r²SCAN run on A15 PtV3 (Pm-3n) finished: density of states at the Fermi level = 1.03 per eV per atom